{"compound": "thermal MoSi2 ALD on Si-terminated hexagonal MoSi2(10-11) using a MoBr4/SiH3Cl pulse sequence", "system": "doses: 10 Pa for 2 s then 100 Pa for 10 s, with 5 s purges", "method": "a mean-field microkinetic model on r²SCAN+rVV10//rev-vdW-DF2 (worse than guessing on published processes)", "remark": "this model missed its lab check; growth from the precursor alone may be false; some by-products' volatility is assumed; saturation is unsure, as dense layers rebuild the surface; no growth of MoSi2; that may be false, as this functional puts deposition too far uphill", "net Mo growth per cycle (200 °C) [atoms/nm²]": 0.037, "net Si growth per cycle (200 °C) [atoms/nm²]": 0.022}
{"compound": "thermal ALD of Mo onto the Mo(110) surface, MoCp2Cl2 pulse then CH3CH2OH pulse", "system": "doses: 10 Pa for 2 s then 100 Pa for 10 s, with 5 s purges", "method": "a mean-field microkinetic model on rev-vdW-DF2 (worse than guessing on published processes)", "remark": "this model missed its lab check; the precursor already loosens a ligand as it lands; the model has no sink for the precursor's carbon, so any that stays limits growth; no growth of Mo, with solid C favoured; that may be false, as this functional puts deposition too far uphill", "net Mo growth per cycle (100 °C) [atoms/nm²]": 0.00, "net Mo growth per cycle (200 °C) [atoms/nm²]": 0.00, "net Mo growth per cycle (300 °C) [atoms/nm²]": 0.00, "net Mo growth per cycle (400 °C) [atoms/nm²]": 0.00}